First-principles data

In$_3$Si$_3$PTe$_8$ (#12) (well-separated dopants) was studied in rVV10, where its pair interaction energy (negative = attractive) equals -0.073 eV.
Cs$_3$Ca$_3$SeI$_8$ (#1) (dopants close together) was studied in r2SCAN (remark: doubtful: the reference from which the result counts may be unsound), where its pair interaction energy (negative = attractive) equals -1.312 eV.
Ca$_4$Y$_7$PbO$_{16}$ (#12) (well-separated dopants) was studied in PBEsol, where its pair interaction energy (negative = attractive) equals -0.670 eV.
Within PET-OMat-S (machine-learned potential), TlPb$_5$Sn$_2$S$_4$Se$_4$ (#1) (dopants close together) is found to have a pair interaction energy (negative = attractive) of 0.257 eV.
Sc$_7$SnO$_{12}$ (#1) (pair in the middle configuration) was studied in r2SCAN (remark: doubtful: the reference from which the result counts may be unsound), where its pair interaction energy (negative = attractive) equals -1.030 eV.
Within HSE06, Mn$_7$FeAl$_8$ (#65) (pair in the middle configuration) (remark: doubtful: it includes the strain energy of another functional's geometry) is found to have a pair interaction energy (negative = attractive) of -0.155 eV.
Within HSE06, Zr2ZnPd8Ag (I4mm) (far pair) (remark: doubtful: it includes the strain energy of another functional's geometry) is found to have a pair interaction energy (negative = attractive) of -0.985 eV.
Within PBEsol, La$_6$Au$_3$Cd$_2$Cu$_{10}$Sn$_9$ (#3) (well-separated dopants) (remark: doubtful) is found to have a pair interaction energy (negative = attractive) of 0.060 eV.
Within PBEsol, Mg$_5$PbNb$_2$Ir$_8$ (#123) (well-separated dopants) (remark: doubtful) is found to have a pair interaction energy (negative = attractive) of 0.695 eV.
Within r2SCAN, Y$_2$Pd$_6$PS$_7$ (#8) (dopants close together) (remark: doubtful) is found to have a pair interaction energy (negative = attractive) of -0.020 eV.
Within HSE06, Hf$_6$Zn$_5$CoN$_2$ (#46) (pair in the middle configuration) (remark: doubtful: it includes the strain energy of another functional's geometry) is found to have a pair interaction energy (negative = attractive) of -0.131 eV.
AlPt13Pd2 (Amm2) (close pair) was studied in EAM (force field), where its pair interaction energy (negative = attractive) equals -0.121 eV.
Ga$_{11}$GeSe$_6$S$_6$ (#143) (well-separated dopants) was studied in LDA (remark: doubtful: it includes the strain energy of another functional's geometry), where its pair interaction energy (negative = attractive) equals -0.436 eV.
Within SevenNet-l3i5 (machine-learned potential), Ca$_6$Mg$_3$Cu$_{10}$Au$_2$Ga$_9$ (#5) (pair in the middle configuration) is found to have a pair interaction energy (negative = attractive) of -0.011 eV.
In$_8$PCAs$_6$ (#1) (dopants close together) was studied in GFN1-xTB (tight binding), where its pair interaction energy (negative = attractive) equals 0.218 eV.
Within PBEsol, SrHf$_{14}$Si$_9$ (#12) (pair in the middle configuration) (remark: doubtful) is found to have a pair interaction energy (negative = attractive) of 0.067 eV.